We ran r²SCAN on PaPd2Sn in Fm-3m and found that its average volume per atom is 20 A^3/atom.